ωB97X-D3(BJ) gives gaseous BaCl2 (name: barium dichloride) a mode 1 harmonic frequency (3 modes sorted low to high) of 53 cm-1, a mode 2 harmonic frequency (3 modes sorted low to high) of 281 cm-1 and a mode 3 harmonic frequency (3 modes sorted low to high) of 289 cm-1.

rev-vdW-DF2 predicts that the band of the antisymmetric deformation of CH3 bonded to Si (6 modes per cell) at the reacting site after the step Si-H* + SiMe3(NMe2) → Si-SiMe3* + HNMe2 on Si(111) with each topmost Si atom capped by a single H (cell area 1.2 nm²) (remark: the product may have lower forms) has an intensity-weighted harmonic frequency ΣI_iω_i/ΣI_i of 1399 cm-1.

r2SCAN predicts that O(i)-C(Si) in alpha-quartz SiO2 (charge +1, C1 symmetry, local vibrational mode: the highest of 2) (remark: its lab check passed, but had no case like this) has a ν_harm of 1525 cm-1, a harmonic LVM frequency (defect carbon as ¹³C instead of ¹²C) of 1486 cm-1 and a harmonic LVM frequency with one ¹⁶O located 1.28 Å from the defect C replaced by ¹⁸O of 1508 cm-1.

rev-vdW-DF2 predicts that the band of the Si-Si stretch of SiH3 bonded to Si (mixed with the motion of the slab's own bonds; one mode per cell) at the reacting site after the step SiH4(g) → SiH3* + H* (at the two atoms of one dimer (bare Si and bare Si)) on clean Si0.25Ge0.75(001)-2×1 (2.5 nm² cell) (remark: the product may have lower forms) has a ν̃_harm of 450 cm-1.

rev-vdW-DF2 gives the band of the rock of CH3 bonded to C (mixed with the C-C stretch of CH2 bonded to C and Si; C-C stretch of CH3 bonded to C; the lower in wavenumber of 2 such; one mode per cell) at the reacting site after the step N-H* + Si(nPr)Cl3 → N-Si(nPr)Cl2* + HCl on NH2/NH-terminated β-Si3N4(0001) (6.0 NH2 nm⁻², 6.0 NH nm⁻²) (cell area 1.5 nm²) (remark: such values missed their lab check in r2SCAN+rVV10; the product may have lower forms) a ν̃_harm of 883 cm-1.

RPBE at r²SCAN's lattice gives O(i)-Sn(Hf) in monoclinic HfO2 (charge 0, at a 3-fold site of O, C1 symmetry, local vibrational mode: the only one, mainly a stretch of O-O) (remark: its lab check passed, but had no case like this) a ν_harm of 864 cm-1.

PBEsol predicts that the band of the Al-O stretch of OH bonded to two Al (3 modes per cell) at the reacting site after the step O-H* + Hf(MeCp)2Me(OMe) → O-Hf(MeCp)2(OMe)* + CH4 on hydroxylated α-Al2O3(0001) (15.3 bridging OH/nm²) (cell area 1.4 nm²) (remark: such values missed their lab check in r2SCAN+rVV10; the product may have lower forms) has an intensity-weighted harmonic frequency ΣI_iω_i/ΣI_i of 696 cm-1.

r²SCAN+rVV10 gives the band of the bend of SiH bonded to two C and Si (the lower in wavenumber of 2 such; one mode per cell) at the reacting site before the step C2H2(g) → C2H2* (at the two atoms of one dimer (bare Si and bare Si)) on otherwise H-covered 3C-SiC(001)-2×1 (1.5 nm² cell) (remark: less sure, as it couples to atoms that were held) a ν̃_harm of 651 cm-1 and a harmonic band position after H → D exchange of 486 cm-1.

ωB97X-D3(BJ) predicts that gaseous ZrO(OH) (name: hydroxooxozirconium) has a mode 1 harmonic frequency (6 modes sorted low to high) of 206 cm-1, a mode 2 harmonic frequency (6 modes sorted low to high) of 489 cm-1, a mode 3 harmonic frequency (6 modes sorted low to high) of 500 cm-1, a mode 4 harmonic frequency (6 modes sorted low to high) of 690 cm-1, a mode 5 harmonic frequency (6 modes sorted low to high) of 989 cm-1 and a mode 6 harmonic frequency (6 modes sorted low to high) of 3949 cm-1.

r²SCAN+rVV10 predicts that the band of the scissor of AsH2 bonded to Si (one mode per cell) at the reacting site after the step AsH3(g) → AsH2* + H* (at the two atoms of one dimer (bare Si and bare Si)) on clean Si0.5Ge0.5(001)-2×1 (2.5 nm² cell) (remark: the product may have lower forms) has a ν̃_harm of 970 cm-1 and a harmonic band position after H → D exchange of 690 cm-1.